Formula & Symmetry & Case & Functional & Remark & ω_max(Γ) [cm^-1] \\
\hline
chromium diboride & R3̄m, no. 166 & fixed MoB₂ cell & PET-OMat-S (machine-learned potential) & without LO-TO splitting & 884 \\
Mn₃FeNi₂ & P4/mmm, no. 123 & +3% biaxial strain parallel to (110), zero out-of-plane strain & DFT-PBEsol & without LO-TO splitting & 270 \\
TaMo₈ & I4/mmm, no. 139 & - & EAM (force field) & without LO-TO splitting & 252 \\
ScCuSe₂ & R3̄m, no. 166 & - & N12 & without LO-TO splitting & 322 \\
CsNa₂Bi & Fm3̄m, no. 225 & - & PET-OMat-S (machine-learned potential) & without LO-TO splitting & 117 \\
Sc₆As₂PSe₃ & C2/m, no. 12 & - & DFT-PBEsol & without LO-TO splitting & 317 \\
Na₂ZnPbSeS₃ & Cm, no. 8 & - & DFT-r2SCAN & without LO-TO splitting & 290 \\
Li2Tl2STe3 & C2 & - & DFT-PBEsol & without LO-TO splitting & 392 \\
AgAl₃ & Pmmm, no. 47 & - & EAM (force field) & without LO-TO splitting & 276 \\
CdHgZn₂Te₄ & Cm, no. 8 & uniaxial ε_[100] = +2%, ε⊥ = 0 & PET-OMat-S (machine-learned potential) & without LO-TO splitting & 158 \\
SrAl₂TiO₆ & R3̄, no. 148 & - & PET-OMat-S (machine-learned potential) & without LO-TO splitting & 644 \\
MgCu2SiS4 & I-42m & - & DFT-r2SCAN & without LO-TO splitting & 503 \\
Hg₃ZnS₃Se & P3m1, no. 156 & - & DFT-PBEsol & without LO-TO splitting & 314 \\
Ti₂N₂S & I4/mmm, no. 139 & - & WC & without LO-TO splitting & 654 \\
Ta₂Mo₃ & R3̄m, no. 166 & - & PET-OMat-S (machine-learned potential) & without LO-TO splitting & 237 \\
TiPt₂Ni & P4/mmm, no. 123 & fixed ZrPt₂Ni cell & optPBE-vdW & without LO-TO splitting & 157 \\